Computed values

FePtCdPb in P4mm by SevenNet-l3i5 (machine-learned potential) -> volume 18 Å³/atom